SiMe2(OMe)2 adsorbed on hydroxylated α-Al2O3(0001), with 15.3 bridging OH per nm², coverage 0.73 per nm², intact by HSE06-D3//r2SCAN+rVV10 (remark: not checked against measurements) → E_slab+ads − E_slab − E_ads,free -0.88 eV
AlCl2F adsorbed on Al-terminated Al3Ti(110) by r2SCAN+rVV10//rev-vdW-DF2 (remark: the same calculation in rev-vdW-DF2 missed its lab check) → chemisorption or physisorption energy (negative if bound) -2.29 eV, E_form using solid Al and HCl, HF and H2 gases as references -5.65 eV